Computed values

Q: What does r2SCAN on HSE06 geometries give for an yttrium dopant on a zirconium site next to an yttrium dopant on a zirconium site in hafnium zirconate (HfZrO4) (Pc) (polar orthorhombic phase, Hf and Zr in alternate (001) planes, charge -1, spin 1/2, about C1 symmetry, nucleus: Y with 8 O at 2.15 to 3.05 Å, part of the defect, 2.4 Å from the atom with the most spin) (remark: this charge is never the stable one)?
A: The spin-up minus spin-down electron count in the atom's Voronoi cell is -0.002 electrons.

Q: What does LC-ωPBE-D3(BJ)/SMD//B3LYP-D4 give for acidic hydrolytic scission of Ge-H in the SiGe cluster model GeH2(SiH3)-H by H3O⁺ in water (3 more waters included explicitly, 1 mol dm⁻³ etchant, proceeds directly with no adduct) (remark: this method missed its lab check; ωB97M-V's barriers for Ge and SiGe are far above those from measured etch rates)?
A: The Gibbs free energy of activation ΔG‡ at 25 °C for the greatest climb from the reactants or any previously reached minimum is 154.2 kJ/mol and the log10 of the Eyring rate constant per bond (s⁻¹) at 25 °C and 1 M etchant is -14.2.

Task: estimate the r2SCAN+rVV10 result for an unsupported (110) slab of rutile TiO2 (space group P42/mnm) containing 6 cation layers ((2×1) surface supercell, unpassivated, 1 La_Ti + 1 F_O per 38 Å², dopants in the subsurface (second) cation layer) (remark: this method missed its lab check).
Answer: dopant segregation energy (mid-film reference, negative when segregation is favored) -0.727 eV per La

Task: estimate the HSE06 on r2SCAN geometries result for an O atom (bonded to 3 Ga; 2.82 Å from the defect) at an O vacancy holding one H (charge +1; as H on metal; the missing O was bonded to 2 Ga and 1 Zn; nearest metals Ga at 2.1 Å, Zn at 2.3 Å, Ga at 2.4 Å, Ga at 3.0 Å and Zn at 3.2 Å) in amorphous Ga-Zn oxide (Ga:Zn = 1:2) (remark: such values missed their lab check; a learned potential made the glass; includes a lasting rearrangement of the glass).
Answer: ¹⁷O quadrupolar coupling constant C_Q 6.40 MHz

Task: estimate the PBEsol ΔSCF on r2SCAN+rVV10 geometries result for an O atom (in C4H12NO3Si; bonded to O and Si) of the adsorbed product of the step O-SiH2(NHtBu)* + O3 → O-SiH(NHtBu)(OOOH)* (earlier: SiH2(NHtBu)2 binds at O-H and loses NHtBu as tBuNH2) on (101) surface of α-cristobalite SiO2 with a single-silanol density of 4.9 nm⁻² (surface concentration Γ = 0.61 nm⁻²) (remark: its lab check passed, but had no case like this; the product may have lower forms; less sure, as electrons probably drifted into a level that the hole pulls down).
Answer: binding energy E_b of the oxygen 1s level with respect to the vacuum level of the surface without adsorbates (calibrated to one measured line) 538.77 eV and binding energy offset of the oxygen 1s photoemission peak from the substrate's own peak 0.83 eV

Q: What does r2SCAN molecular dynamics give for the recoil ejection of Cl from the surface of clean Ru(0001) surface after addition of 15.9 Cl/nm² (outermost Cl atom with 1 Cl-Ru bond to the surface, 3.496 eV recoil along the outward surface normal, 0.76 nm² cell, 0 K, single trajectory)?
A: The magnetization integrated over the atomic spheres of the Cl at 174.78 fs is 0.61 Bohr magnetons.

Q: What does r2SCAN+rVV10 give for a metal-ferroelectric-metal stack of (111)-oriented Pca2_1 Hf0.5Zr0.5O2 and Pt(111) electrodes at zero bias (6 cation planes thick, ordered alloy, fcc Pt strained to fit the film, abrupt single-domain model, polarization counted from cubic fluorite, with Si in place of all the outermost cations at its top interface, polarized away from the top interface) (remark: not checked against measurements; an electrode reconstructed; the film became distorted at an interface)?
A: The polarisation perpendicular to the film for its central atomic structure at E = 0, relative to Fm-3m fluorite is 16.5 μC/cm2 and the out-of-plane strain at the film centre with respect to bulk constrained to the same in-plane lattice is 0.3 %.

Task: estimate the r²SCAN result for interstitial H in a stack of monoclinic HfO2(010) between TiN(001) electrodes with 7.5 more O per nm² (3.9 Å inside the electrode from interface 2, 9.4×10¹³ per cm²) (remark: one site in one model; only metastable here; not checked against measurements).
Answer: E^f at E_F of the metal electrode, vs. H2 molecules 2.10 eV